Simulation summary

HCHO adsorbed on Mo(110) precovered with 1.7 PhEt per nm² (1.75 nm² cell, PhEt: ethylbenzene) was studied in r2SCAN+rVV10//rev-vdW-DF2 (remark: the same calculation in rev-vdW-DF2 missed its lab check on clean surfaces; the search may have missed a lower arrangement of the layer; the clean surface's cell may differ in width), where its change in adsorption energy from the clean surface (positive if weaker) equals 0.02 eV.
The reaction SiH3* → SiH3(g) (desorption of a radical) at a surface C atom on otherwise H-covered diamond(001)-2×1 (with an H-terminated C neighbour, 1.01 nm² supercell) was studied in HSE06-D3(BJ)//r2SCAN+rVV10 (remark: not checked against measurements), where its desorption energy equals 3.70 eV.